First-principles data

According to DFT-HSE06, a NbRh(001) slab (Pmma, no. 51) (14.4 Å film) has a density of electronic states g(E) within roughly 0.2 eV on either side of the Fermi level of 0.750 states/eV per atom. According to DFT-HSE06, Te substituting for Sb (next to 3 Al and 1 Ga) in GaAl3Sb4 (Pmm2) (1 in 16) has a substitutional energy of 0.75 eV. At the r2SCAN+rVV10 level, the (010) surface of In3AsS3 (Cm) (8.1 Å film) shows an electron affinity (EA) of 4.31 eV. According to DFT-PBEsol, a Mn dopant on a Rh site in MoIr₂Rh (Cmcm, no. 63) (1 in 8) has a substitutional energy of -0.04 eV. At the SG4 level, a neutral vacancy on the Sn sublattice (site 5 of 6) in Sn₃Ge₃Si (Cm, no. 8) (42-atom cell) shows a density of electronic states g(E) within roughly 0.4 eV on either side of the Fermi level of 0.206 states/eV per atom. At the DFT-PBEsol level, HfTi₃Cu₂ (P4mm, no. 99) shows a density of electronic states g(E) within roughly 0.4 eV on either side of the Fermi level of 0.749 states/eV per atom. At the DFT-PBEsol level, a Mn dopant on a Co site in CoPdP (P4/nmm, no. 129) (1 in 8) shows a substitutional energy of 0.37 eV. According to DFT (LDA), Mo substituting for Sb (site 2 of 2) in hexagonal GeSb4Te7 (P-3m1) (1 in 12) has a net spin magnetization integrated over the cell of 3.001 Bohr magnetons and a maximum site-projected spin moment of 1.934 Bohr magnetons. At the DFT-PBEsol level, a Ni dopant on a Pt site (site 1 of 4) in La₃YPt₈ (Cm, no. 8) (1 in 24) shows a density of electronic states g(E) within roughly 0.4 eV on either side of the Fermi level of 0.509 states/eV per atom. According to TASK, a Co dopant on an Au site (site 2 of 2) in CsAuF₄ (C2/m, no. 12) (1 in 4) has a net spin magnetization integrated over the cell of 4 Bohr magnetons and a maximum site-projected spin moment of 3.221 Bohr magnetons. At the DFT-r2SCAN level, a (110) slab of PdNi₂Zn₃ (about 8 Å thick, with Cu for the outermost Ni) (remark: doubtful) shows a density of electronic states g(E) within roughly 0.2 eV on either side of the Fermi level of 0.390 states/eV per atom. At the MACE-MPA-0 (machine-learned potential) level, a Cl dopant on an I site in Cs₂ThI₆ (P3̄m1, no. 164) (1 in 18) shows a substitutional energy of -1.07 eV. According to AM05, a neutral Sn-on-Ca antisite defect (site 1 of 3) in Ca₅Au₂Sn (Fmmm, no. 69) (32-atom cell) has a density of electronic states g(E) within roughly 0.4 eV on either side of the Fermi level of 0.646 states/eV per atom. At the r2SCAN+rVV10 level, an Ir dopant on a Ge site in Ge₂As₂Te₅ (P3̄m1, no. 164) (1 in 8) shows a cell length a of 4.096 angstrom, a c of 16.71 angstrom, an average of the 6 shortest interatomic distances from the doping site of 2.698 angstrom and a relative change in volume per atom of -1.555 %. According to DFT-PBEsol, Pd₇Ni₅ (C2/m, no. 12) has a total magnetic moment per atom of 0.50 μ_B/atom. At the r2SCAN+rVV10 level, an O dopant on a F site (site 6 of 6) in a sheet of CuV₂F₁₂ (8.33% O) (remark: doubtful) shows an electron affinity (EA) of 7.74 eV. At the DFT-HSE06 level, a PdAu₄Al(010) slab (Amm2, no. 38) (8.0 Å film) shows a density of electronic states g(E) within roughly 0.2 eV on either side of the Fermi level of 0.360 states/eV per atom. At the HSEsol level, Ti₆Ni₃AgAl₂ (I4mm, no. 107) (remark: doubtful: it includes the strain energy of another functional's geometry) shows a Ti₃Ni₂Al–Ti₃Ag₂Al mixing energy (P4/mmm endmembers as reference) of 62.57 meV per atom. According to DFT-r2SCAN, a neutral interstitial H atom in TaIrCoAl (R3m, no. 160) (32-atom cell, from the pure elements) (remark: doubtful: it includes the strain energy of another functional's geometry) has an E_f of 1.30 eV. According to DFT-HSE06, a neutral vacancy on the Sn sublattice (next to 6 In and 6 Sn) in In₄Sn₅ (I4/mmm, no. 139) (27-atom cell) has a density of electronic states g(E) within roughly 0.4 eV on either side of the Fermi level of 0.434 states/eV per atom. At the DFT (LDA) level, a neutral Se-on-S antisite defect (site 3 of 3) in Ge₈S₃Se₄Te (Pm, no. 6) (32-atom cell, from the pure elements) (remark: doubtful: it includes the strain energy of another functional's geometry) shows an E_f of 0.22 eV. According to PET-OMat-S (machine-learned potential), a Bi dopant on an Ag site in orthorhombic AgCNS (1 in 8) has a substitutional energy of 1.10 eV. According to DFT-HSE06, an In dopant on a Pd site in pyrite-type PdSe₂ (1 in 8) (remark: doubtful: it includes the strain energy of another functional's geometry) has a substitutional energy of 0.00 eV. According to sX-LDA, an isolated sheet of InPbClI₂ has an ionization potential of 5.96 eV. According to DFT-PBEsol, a Cs₄KAu₅(110) slab (P4/mmm, no. 123) (11.7 Å film) has an electron affinity (EA) of 2.47 eV. At the WC level, V substituting for W in TaWGeSi3 (P4mm) (1 in 4) shows a density of electronic states g(E) within roughly 0.4 eV on either side of the Fermi level of 0.267 states/eV per atom. At the DFT (LDA) level, a Cr₈Ru(110) slab (I4/mmm, no. 139) (18.1 Å film) shows a WF of 4.97 eV. According to DFT-r2SCAN, a neutral vacancy on the Sr sublattice in Sr₂Pt₃InGe₄ (P4̄m2, no. 115) (30-atom cell, from the pure elements) has an E_f of 3.82 eV. At the DFT-r2SCAN level, SrCaZnP2 (Cmc21) shows an electron band mass of 0.34 m_0. At the DFT-PBEsol level, Ti3Sn (Pmmn) shows a density of electronic states g(E) within roughly 0.4 eV on either side of the Fermi level of 1.119 states/eV per atom. According to DFT-PBEsol, a neutral Nb-on-Al antisite (site 1 of 4) in NbMoCoAl9 (P312) (36-atom cell) has a density of electronic states g(E) within roughly 0.4 eV on either side of the Fermi level of 0.627 states/eV per atom, a spin polarisation near the Fermi level of -0.94 % and a maximum site-projected spin moment of 0.564 Bohr magnetons. At the r2SCAN+SOC level, a neutral vacancy on the Pt sublattice (site 1 of 3) in Mg₂Pt₄AlSi₃ (P4̄m2, no. 115) (40-atom cell) shows a density of electronic states g(E) within roughly 0.4 eV on either side of the Fermi level of 0.387 states/eV per atom.